Simulation summary

crystal & symmetry & case & theory & remark & d$_{min}$(Ar–Ge), q = 0 [Å] & d$_{min}$(Ar–Te), q = -2 [Å] \\
\hline
alpha-GeTe & R3m & interstitial Ar & DD-RSH-CAM & the guest may have taken a host atom's site & 3.06 & 3.21 \\